With CHGNet 0.3.0 (machine-learned potential), we obtain for YScAl2O6 (P-3m1) (+2.4% biaxial strain in the (10-10) plane) a strain-induced change in total energy of 9.023 meV per atom and a mean biaxial stress (tension positive) of 5.361 GPa.

Calculations on In3GaAl2N6 (Cm) (-2% uniaxial strain along [100]) with PET-OMat-S (machine-learned potential) yield a strain-induced change in total energy of 3.465 meV per atom and a uniaxial tensile stress (negative in compression) of -4.080 GPa.

With DFT (LDA), we obtain for Al6PAs3Sb2 (Pmm2) (+2.4% uniaxial strain along [010], other dimensions held) a strain-induced change in total energy of 5.162 meV per atom and a uniaxial tensile stress (negative in compression) of 2.893 GPa.

With PET-OMat-S+D3(BJ) (machine-learned potential), we obtain for In4Ga2P3As3 (Cm) (+3% biaxial strain in the (001) plane) a strain-induced change in total energy of 17.38 meV per atom and a mean biaxial stress (tension positive) of 3.559 GPa.

Calculations on SrZrPt2Bi2 (R3m) (+2.25% biaxial strain in the (0001) plane) with DFT-PBE yield a strain-induced change in total energy of 9.880 meV per atom and a mean biaxial stress (tension positive) of 2.755 GPa.

With SevenNet-l3i5 (machine-learned potential), we obtain for YScIn2N4 (I4/mmm) (+3% shear strain between [001] and [100]) a strain-induced change in total energy of 3.216 meV per atom and a σ_shear of 2.613 GPa.

With PET-MAD-S 1.6 (machine-learned potential), we obtain for fluorite-type CoSi2 (Fm-3m) (-1.6% biaxial strain in the (110) plane) a strain-induced change in total energy of 6.290 meV per atom and a mean biaxial stress (tension positive) of -5.284 GPa.

Calculations on Sc5AlN6 (C2/m) (-2% biaxial strain in the (001) plane) with DFT-PBE yield a strain-induced change in total energy of 13.77 meV per atom and a mean biaxial stress (tension positive) of -9.929 GPa.

With MACE-MPA-0 (machine-learned potential), we obtain for Sr2TiNbO6 (P4/mmm) (+0.8% uniaxial strain along [100]) a strain-induced change in total energy of 0.717 meV per atom and a uniaxial tensile stress (negative in compression) of 2.184 GPa.

With MACE-MPA-0+D3(BJ) (machine-learned potential), we obtain for Li2TaNbO6 (C2) (+2% uniaxial strain along [010], other dimensions held) a strain-induced change in total energy of 3.004 meV per atom and a uniaxial tensile stress (negative in compression) of 3.974 GPa.

With DFT-r2SCAN, we obtain for rutile TiO2 (P4_2/mnm) (+0.5% biaxial strain in the (001) plane) a strain-induced change in total energy of 0.617 meV per atom and a mean biaxial stress (tension positive) of 1.881 GPa.

Calculations on ZrMo3Fe3Ge6 (Cmm2) (+3.6% shear strain between [010] and [100]) with PET-OMat-S (machine-learned potential) (remark: not the ground state) yield a strain-induced change in total energy of 5.292 meV per atom and a σ_shear of 3.045 GPa.

Calculations on FeCoPdNi (Pmmm) (-2% uniaxial strain along [100]) with EAM (force field) yield a strain-induced change in total energy of 1.063 meV per atom and a uniaxial tensile stress (negative in compression) of -1.302 GPa.

Calculations on InGaSSe (P-6m2) (-2% uniaxial strain along [1-100]) with PBE+D3(BJ) yield a strain-induced change in total energy of 2.385 meV per atom and a uniaxial tensile stress (negative in compression) of -1.472 GPa.

With GFN1-xTB (tight binding), we obtain for In2GaAl3P6 (P-4m2) (-3% biaxial strain in the (110) plane, other dimensions held) a strain-induced change in total energy of 21.85 meV per atom and a mean biaxial stress (tension positive) of -5.446 GPa.

Calculations on osbornite (TiN) (+1% uniaxial strain along [001]) with GFN1-xTB (tight binding) yield a strain-induced change in total energy of 0.932 meV per atom and a uniaxial tensile stress (negative in compression) of 2.541 GPa.

With PW91, we obtain for an ultrathin sheet of PtO2 (+0.8% biaxial strain in its plane) a strain-induced change in total energy of 1.956 meV per atom and an average in-plane stress σ2D (+ tensile, − compressive) of 1.329 N/m.

With MACE-MPA-0 (machine-learned potential), we obtain for Cd2Ta2O7 (Fd-3m) (+2% uniaxial strain along [110]) a strain-induced change in total energy of 3.468 meV per atom and a uniaxial tensile stress (negative in compression) of 4.138 GPa.

With MACE-MPA-0 (machine-learned potential), we obtain for ScCdInO4 (Imma) (-1.5% uniaxial strain along [100]) a strain-induced change in total energy of 1.384 meV per atom and a uniaxial tensile stress (negative in compression) of -2.137 GPa.

With DFT-PBEsol, we obtain for Pb2GeSiO8 (Cmm2) (+1.5% biaxial strain in the (010) plane, other dimensions held) a strain-induced change in total energy of 7.723 meV per atom and a mean biaxial stress (tension positive) of 7.085 GPa.

With Tersoff (force field), we obtain for Ge3Si2 (R-3m) (+1.2% biaxial strain in the (0001) plane) a strain-induced change in total energy of 3.729 meV per atom and a mean biaxial stress (tension positive) of 2.276 GPa.

With MACE-MPA-0 (machine-learned potential), we obtain for Y2O3 (P2_1/m) (+1.5% biaxial strain in the (010) plane, other dimensions held) a strain-induced change in total energy of 6.796 meV per atom and a mean biaxial stress (tension positive) of 4.961 GPa.

With SevenNet-0 (machine-learned potential), we obtain for ScAlO3 (R3c) (+1.5% biaxial strain in the (0001) plane) a strain-induced change in total energy of 5.850 meV per atom and a mean biaxial stress (tension positive) of 6.159 GPa.

With DFT-PBEsol, we obtain for MgBi2TiO6 (R-3) (-1.5% biaxial strain in the (0001) plane) a strain-induced change in total energy of 5.249 meV per atom and a mean biaxial stress (tension positive) of -4.340 GPa.

With PET-OMat-S+D3(BJ) (machine-learned potential), we obtain for RuNiSi2 (P2_1) (-3.6% biaxial strain in the (001) plane) a strain-induced change in total energy of 38.51 meV per atom and a mean biaxial stress (tension positive) of -15.19 GPa.

With DFT (LDA), we obtain for InGa3O6 (R3) (+1.5% biaxial strain in the (0001) plane) a strain-induced change in total energy of 5.915 meV per atom and a mean biaxial stress (tension positive) of 6.422 GPa.

With PET-OMat-S (machine-learned potential), we obtain for SnGe (C2/m) (+4.5% biaxial strain in the (010) plane) a strain-induced change in total energy of 17.59 meV per atom and a mean biaxial stress (tension positive) of 0.691 GPa.

Calculations on Mo2Fe (Fmmm) (+2% uniaxial strain along [001]) with EAM (force field) yield a strain-induced change in total energy of 4.511 meV per atom and a uniaxial tensile stress (negative in compression) of 5.035 GPa.

With DFT-PBE, we obtain for Sc3AlN4 (Cmmm) (+2% uniaxial strain along [001], other dimensions held) a strain-induced change in total energy of 5.667 meV per atom and a uniaxial tensile stress (negative in compression) of 8.123 GPa.

Calculations on In2PAs (R3m) (+3% uniaxial strain along [11-20], other dimensions held) with GFN1-xTB (tight binding) yield a strain-induced change in total energy of 6.621 meV per atom and a uniaxial tensile stress (negative in compression) of 2.551 GPa.

With CHGNet 0.3.0 (machine-learned potential), we obtain for Sc2InN3 (P-3m1) (+3% biaxial strain in the (0001) plane) a strain-induced change in total energy of 16.85 meV per atom and a mean biaxial stress (tension positive) of 7.171 GPa.

With DFT-PBEsol, we obtain for Ga4TeSeS2 (Fmm2) (-0.5% uniaxial strain along [001]) a strain-induced change in total energy of 0.088 meV per atom and a uniaxial tensile stress (negative in compression) of -0.152 GPa.